elementary step *Al(CH₃)₂ + *MoF₅ → *Al(CH₃)₂F + *MoF₄ on the Mo(110) surface by harmonic transition-state theory on RPBE//rev-vdW-DF2 (remark: only an estimate, as no saddle converged) → log10(kf/s⁻¹) at 200 °C, per site at unit coverages 9.8, log10(kf/s⁻¹) at 300 °C, per site at unit coverages 10.3, log10(kf/s⁻¹) at 400 °C, per site at unit coverages 10.6
H-transfer step from adsorbed NH₂NH to the Ru(101̄1) surface, NH₂NH* → NHNH* + H* by harmonic transition-state theory on RPBE//rev-vdW-DF2 → log10 k_fwd (s⁻¹) at 200 °C 5.1, log10 k_fwd (s⁻¹) at 300 °C 6.5, log10 k_fwd (s⁻¹) at 400 °C 7.5, log₁₀(k_−1/s⁻¹), reverse step, per site with θ = 1 for each reacting adsorbate, T = 300 °C 0.5